| crystal | space group | functional | result |
|---|---|---|---|
| Ga2La4N | I4/mmm | LDA | density of electronic states g(E) within roughly 0.2 eV on either side of the Fermi level 0.703 states/eV per atom |
| In2Ni2Te | P-6m2 | LDA+U+SOC | density of electronic states g(E) within roughly 0.2 eV on either side of the Fermi level 0.747 states/eV per atom; largest atomic spin magnetic moment 0.091 μ_B; maximum absolute site-resolved orbital moment m_orb 0.010 μ_B |
| V2Fe | Cmcm | HSE12s | density of electronic states g(E) within roughly 0.2 eV on either side of the Fermi level 0.441 states/eV per atom |
| Hf2MnV3 | R-3m | AM05 | density of electronic states g(E) within roughly 0.2 eV on either side of the Fermi level 1.229 states/eV per atom |